Calculated properties

## tetragonal (P42/nmc) Hf0.5Zr0.5O2 with Ti on 6.25% of the cation sites, stress-free, one quasi-random Hf15Zr15Ti2O64 cell
r2SCAN+rVV10 results
remark: not checked against measurements
calculated band gap (counting any defect levels): 3.8 eV

## an isolated pair of neutral S and Cl atoms, lowest electronic state found, spin-unrestricted
scalar-relativistic CCSD(T) results
remark: unlike r2SCAN's
net number of unpaired spins (0.7 Å apart): 1

## gallium nitride GaN, substitutional boron impurity at the gallium site paired with a substitutional fluorine impurity at the nitrogen site, charge 0, C3v symmetry, local vibrational mode: the 5th highest of 5, in a phonon gap
DFT (r2SCAN) results
remark: its lab check passed, but had no case like this
isotope shift of the harmonic wavenumber (¹⁰B in place of ¹¹B at the defect's B): 2.1 cm-1

## bare Rh(111), C atom (bonded to H, C and 2 Co) of intact adsorbed dicobalt hexacarbonyl tert-butylacetylene, coverage 1.01 per nm²
r2SCAN ΔSCF on r2SCAN+rVV10 geometries results
remark: not checked against measurements; at best metastable, as a reacted form is lower
core-level C 1s binding-energy shift (relative to C bonded to H, C and 2 Co in gaseous CCTBA, after adding the adsorbate-free surface's work function): -1.53 eV
initial-state part of the C 1s shift (relative to C bonded to H, C and 2 Co in gaseous CCTBA, after adding the adsorbate-free surface's work function): 0.55 eV
final-state (screening) part of the C 1s shift (relative to C bonded to H, C and 2 Co in gaseous CCTBA, after adding the adsorbate-free surface's work function): -2.08 eV